DFT results

With harmonic transition-state theory on r2SCAN+rVV10//rev-vdW-DF2, we obtain for the reaction acac* → CH3C(O)CHC(CH2)O* + H* on Mo(111) (acac: acetylacetonate) (remark: the same calculation in rev-vdW-DF2 missed its lab check on barriers) a log10 of the forward rate coefficient in s⁻¹ at 200 °C of 10.2, a log10 of the forward rate coefficient in s⁻¹ at 300 °C of 10.6, a log10 of the forward rate coefficient in s⁻¹ at 400 °C of 10.9 and a common logarithm of the rate constant of the back reaction in s⁻¹ per site, at 300 °C and unit coverages of 5.1.
With harmonic transition-state theory on optB88-vdW//rev-vdW-DF2, we obtain for the reaction Ta((CH3)3CN)(N(CH3)2)3* + H* → Ta((CH3)3CN)(N(CH3)2)2* + HN(CH3)2* on Al-terminated Al3Ta(110) (remark: the same calculation in rev-vdW-DF2 missed its lab check on barriers) a log10 of the forward rate constant in s⁻¹ at 200 °C, per site at unit coverages of 2.0, a log10 of the forward rate constant in s⁻¹ at 300 °C, per site at unit coverages of 4.2, a log10 of the forward rate constant in s⁻¹ at 400 °C, per site at unit coverages of 5.7 and a common logarithm of the rate constant of the back reaction in s⁻¹ per site, at 300 °C and unit coverages of -1.3.